Calculated properties

K2TaBr6 in Fm-3m by r2SCAN meta-GGA → volume 31.9 Å³ per atom